When HfGeO4 in Pmmn is calculated with r²SCAN, the ΔEf is -2.62 eV atom⁻¹. When BaAg2MnSe4 in I222 is calculated with PBEsol, the ΔEf is -0.63 eV atom⁻¹.